DFT results

crystal & case & functional & remark & result \\
\hline
a-In-Ga-O (cation ratio In:Ga = 1:1) & In atom (bonded to 6 O; to 5 O without the defect; 2.91 Å from the defect) at interstitial H (charge -1; as a hydroxyl; nearest metals Ga at 2.6 Å, In at 2.7 Å, In at 2.9 Å, In at 2.9 Å and Ga at 2.9 Å) & HSE06 on r2SCAN geometries & such values missed their lab check, which had only other elements; a learned potential made the glass; metals trap two of the electrons, and in HSE06 such forms are almost never as stable as charge +1 & C_Q(¹¹⁵In) 323 MHz \\
a-In-Ga-O (cation ratio In:Ga = 2:1) & In atom (bonded to 5 O at 2.08 to 2.18 Å), melt-quench model no. 3, without defects & r2SCAN & such values missed their lab check, which had only other elements; a learned potential made the glass & C_Q(¹¹⁵In) 227 MHz; electric-field-gradient (EFG) asymmetry η 0.06 \\
a-In-Zn-O (cation ratio In:Zn = 1:2) & In atom (bonded to 5 O; 3.73 Å from the defect) at an O vacancy (charge +2; the missing O was bonded to 2 In and 2 Zn; nearest metals Zn at 2.1 Å, Zn at 2.3 Å, In at 2.4 Å, In at 2.4 Å and Zn at 2.8 Å) & LAK on r2SCAN geometries & such values missed their lab check, which had only other elements; a learned potential made the glass; includes a lasting rearrangement of the glass & C_Q(¹¹⁵In) -149 MHz \\
amorphous mixed oxide of indium, gallium and zinc in the atomic proportions 3:2:1 & In atom (bonded to 6 O; 3.65 Å from the defect) at an O vacancy holding one H (charge +1; as H on metal; the missing O was bonded to 1 In, 1 Ga and 1 Zn; nearest metals Ga at 1.7 Å, In at 2.0 Å, Zn at 3.2 Å, Ga at 3.2 Å and In at 3.7 Å) & LAK on r2SCAN geometries & such values missed their lab check, which had only other elements; a learned potential made the glass; includes a lasting rearrangement of the glass & C_Q(¹¹⁵In) 146 MHz \\
a-In-Zn-O (cation ratio In:Zn = 2:1) & In atom (bonded to 5 O; to 6 O without the defect; 2.35 Å from the defect) at an O vacancy (charge +2; the missing O was bonded to 4 In; nearest metals In at 2.3 Å, In at 2.4 Å, In at 2.5 Å, In at 2.8 Å and Zn at 3.4 Å) & r2SCAN & such values missed their lab check, which had only other elements; a learned potential made the glass & C_Q(¹¹⁵In) -204 MHz; electric-field-gradient (EFG) asymmetry η 0.39 \\
amorphous mixed oxide of indium, gallium and zinc in the atomic proportions 3:1:1 & In atom (with a share of the trapped electrons; neighbours O at 2.16, 2.18, 2.31 and 2.57 Å; nearest metal Zn at 2.68 Å; 2.62 Å from the defect) at an O vacancy holding one H (charge -1; as H on metal; the missing O was bonded to 2 In and 2 Zn; nearest metals Zn at 1.8 Å, Zn at 1.9 Å, In at 2.1 Å, In at 2.6 Å and Zn at 3.7 Å) & HSE06 on r2SCAN geometries & such values missed their lab check, which had only other elements; a learned potential made the glass; it may ionize in a larger cell; metals trap two of the electrons, and in HSE06 such forms are almost never as stable as charge +1 & C_Q(¹¹⁵In) -301 MHz; electric-field-gradient (EFG) asymmetry η 0.64 \\
a-In-Ga-O (cation ratio In:Ga = 1:2) & In atom (bonded to 5 O at 2.04 to 2.26 Å), melt-quench model no. 3, without defects & HSE06 on r2SCAN geometries & such values missed their lab check, which had only other elements; a learned potential made the glass & C_Q(¹¹⁵In) -178 MHz \\
amorphous mixed oxide of indium, gallium and zinc in the atomic proportions 2:3:1 & In atom (bonded to 6 O at 2.08 to 2.35 Å), melt-quench model no. 3, without defects & HSE06 on r2SCAN geometries & such values missed their lab check, which had only other elements; a learned potential made the glass & C_Q(¹¹⁵In) 206 MHz \\
amorphous mixed oxide of indium, gallium and zinc in the atomic proportions 10:1:1 & In atom (bonded to 5 O; 3.62 Å from the defect) at an O vacancy (charge 0; the missing O was bonded to 3 In and 1 Ga; nearest metals Ga at 1.5 Å, In at 2.2 Å, In at 2.2 Å, In at 2.8 Å and In at 3.6 Å) & LAK on r2SCAN geometries & such values missed their lab check, which had only other elements; a learned potential made the glass; the structure isn't a minimum in HSE06; includes a lasting rearrangement of the glass & C_Q(¹¹⁵In) 157 MHz \\
a-In-Ga-O (cation ratio In:Ga = 1:5) & In atom (bonded to 6 O; 2.36 Å from the defect) at an O vacancy (charge +2; the missing O was bonded to 1 In and 2 Ga; nearest metals Ga at 2.1 Å, Ga at 2.3 Å, In at 2.4 Å, Ga at 3.1 Å and Ga at 3.2 Å) & HSE06 on r2SCAN geometries & such values missed their lab check, which had only other elements; a learned potential made the glass; includes a lasting rearrangement of the glass & C_Q(¹¹⁵In) 301 MHz \\
a-In-Zn-O (cation ratio In:Zn = 5:1) & In atom (bonded to 5 O; 2.89 Å from the defect) at interstitial H (charge -1; as H on metal; nearest metals In at 1.9 Å, In at 2.0 Å, Zn at 2.7 Å, In at 2.9 Å and In at 3.5 Å) & r2SCAN & such values missed their lab check, which had only other elements; a learned potential made the glass; usually not the lowest form at this charge; includes a lasting rearrangement of the glass & C_Q(¹¹⁵In) 273 MHz; electric-field-gradient (EFG) asymmetry η 0.54 \\
amorphous In-Ga-Zn oxide (In:Ga:Zn = 4:2:3) & In atom (bonded to 5 O; 2.78 Å from the defect) at an O vacancy with one H 2.7 Å away (charge -1; as H on metal; the missing O was bonded to 1 In, 1 Ga and 1 Zn; the metals nearest to the vacant site are Zn at 1.8 Å, In at 1.8 Å, In at 2.8 Å, In at 2.9 Å and Ga at 3.1 Å) & HSE06 on r2SCAN geometries & such values missed their lab check, which had only other elements; a learned potential made the glass; metals trap two of the electrons, and in HSE06 such forms are almost never as stable as charge +1 & C_Q(¹¹⁵In) 371 MHz \\
amorphous mixed oxide of indium, gallium and zinc in the atomic proportions 2:1:3 & In atom (with a share of the trapped electrons; neighbours O at 2.25, 2.27, 2.31, 2.36 and 2.41 Å; nearest metal Zn at 3.03 Å; 1.91 Å from the defect) at an O vacancy (charge 0; the missing O was bonded to 3 In; nearest metals In at 1.9 Å, In at 2.0 Å, In at 2.6 Å, Ga at 2.7 Å and Ga at 3.2 Å) & HSE06 on r2SCAN geometries & such values missed their lab check, which had only other elements; a learned potential made the glass & C_Q(¹¹⁵In) 160 MHz; electric-field-gradient (EFG) asymmetry η 0.54 \\
amorphous InGaZnO$_4$ quenched at 270 K/ps & In atom (bonded to 6 O; 3.64 Å from the defect) at an O vacancy with one H 4.0 Å away (charge +1; as H on metal; the missing O was bonded to 1 In and 2 Zn; the metals nearest to the vacant site are Zn at 1.8 Å, In at 2.2 Å, Zn at 2.3 Å, In at 2.8 Å and Ga at 3.1 Å) & HSE06 on r2SCAN geometries & such values missed their lab check, which had only other elements; a learned potential made the glass; includes a lasting rearrangement of the glass; the sign means little, as η is near 1 & C_Q(¹¹⁵In) -182 MHz \\
amorphous In-Ga-Zn oxide (In:Ga:Zn = 2:2:1) & In atom (bonded to 5 O; 2.98 Å from the defect) at interstitial H (charge +1; as a hydroxyl; nearest metals In at 2.7 Å, Zn at 2.9 Å, In at 3.0 Å, Zn at 3.0 Å and In at 3.0 Å) & r2SCAN & such values missed their lab check, which had only other elements; a learned potential made the glass; includes a lasting rearrangement of the glass & C_Q(¹¹⁵In) 387 MHz; electric-field-gradient (EFG) asymmetry η 0.29 \\
amorphous mixed oxide of indium, gallium and zinc in the atomic proportions 4:1:1 & In atom (bonded to 5 O; 3.50 Å from the defect) at an O vacancy holding one H (charge -1; as H on metal; the missing O was bonded to 4 In; nearest metals In at 1.9 Å, In at 1.9 Å, In at 2.2 Å, In at 2.7 Å and In at 3.9 Å) & r2SCAN & such values missed their lab check, which had only other elements; a learned potential made the glass; it may ionize in a larger cell; metals trap two of the electrons, and in HSE06 such forms are almost never as stable as charge +1 & C_Q(¹¹⁵In) 255 MHz; electric-field-gradient (EFG) asymmetry η 0.23 \\
a-In-Zn-O (cation ratio In:Zn = 1:3) & In atom (bonded to 5 O; 3.68 Å from the defect) at an O vacancy holding one H (charge +1; as H on metal; the missing O was bonded to 4 Zn; nearest metals Zn at 1.9 Å, Zn at 2.0 Å, Zn at 2.1 Å, Zn at 2.7 Å and Zn at 3.4 Å) & HSE06 on r2SCAN geometries & such values missed their lab check, which had only other elements; a learned potential made the glass; the sign means little, as η is near 1 & C_Q(¹¹⁵In) -223 MHz \\
amorphous In-Ga-Zn oxide (In:Ga:Zn = 3:1:2) & In atom (bonded to 4 O and 1 H; to 5 O without the defect; 1.75 Å from the defect) at interstitial H (charge -1; as H on metal; nearest metals Zn at 1.7 Å, In at 1.8 Å, In at 2.8 Å, In at 2.8 Å and Ga at 3.4 Å) & LAK on r2SCAN geometries & such values missed their lab check, which had only other elements; a learned potential made the glass; usually not the lowest form at this charge & C_Q(¹¹⁵In) -291 MHz \\
amorphous mixed oxide of indium, gallium and zinc in the atomic proportions 2:1:1 & In atom (bonded to 5 O and 1 H; to 6 O without the defect; 2.26 Å from the defect) at an O vacancy with one H 2.1 Å away (charge -1; as H on metal; the missing O was bonded to 2 Ga and 1 Zn; the metals nearest to the vacant site are Ga at 1.6 Å, Zn at 1.9 Å, Ga at 1.9 Å, Ga at 2.7 Å and Zn at 3.4 Å) & r2SCAN & such values missed their lab check, which had only other elements; a learned potential made the glass; it may ionize in a larger cell; metals trap two of the electrons, and in HSE06 such forms are almost never as stable as charge +1 & C_Q(¹¹⁵In) 240 MHz; electric-field-gradient (EFG) asymmetry η 0.66 \\
a-In-Ga-O (cation ratio In:Ga = 3:1) & In atom (bonded to 6 O; 3.06 Å from the defect) at interstitial H (charge +1; as a hydroxyl; nearest metals Ga at 2.5 Å, In at 2.6 Å, In at 2.9 Å, In at 3.0 Å and In at 3.1 Å) & r2SCAN & such values missed their lab check, which had only other elements; a learned potential made the glass & C_Q(¹¹⁵In) 108 MHz; electric-field-gradient (EFG) asymmetry η 0.43 \\
amorphous In-Ga-Zn oxide (In:Ga:Zn = 5:1:3) & In atom (bonded to 6 O; 3.70 Å from the defect) at interstitial H (charge -1; as H on metal; nearest metals In at 1.8 Å, In at 1.9 Å, Zn at 2.8 Å, Ga at 2.9 Å and Zn at 3.2 Å) & LAK on r2SCAN geometries & such values missed their lab check, which had only other elements; a learned potential made the glass; usually not the lowest form at this charge & C_Q(¹¹⁵In) -150 MHz \\
In$_2$O$_3$ with an amorphous structure & In atom (bonded to 6 O at 2.02 to 2.49 Å), melt-quench model no. 6, without defects & HSE06 on r2SCAN geometries & such values missed their lab check, which had only other elements; a learned potential made the glass & C_Q(¹¹⁵In) -322 MHz \\
amorphous mixed oxide of indium, gallium and zinc in the atomic proportions 1:1:2 & In atom (bonded to 5 O at 2.07 to 2.19 Å), melt-quench model no. 8, without defects & HSE06 on r2SCAN geometries & such values missed their lab check, which had only other elements; a learned potential made the glass & C_Q(¹¹⁵In) -184 MHz \\
amorphous In-Ga-Zn oxide (In:Ga:Zn = 1:2:1) & In atom (bonded to 6 O; 2.58 Å from the defect) at interstitial H (charge +1; as a hydroxyl; nearest metals Zn at 2.4 Å, Ga at 2.4 Å, In at 2.6 Å, In at 2.6 Å and In at 2.7 Å) & HSE06 on r2SCAN geometries & such values missed their lab check, which had only other elements; a learned potential made the glass & C_Q(¹¹⁵In) 200 MHz \\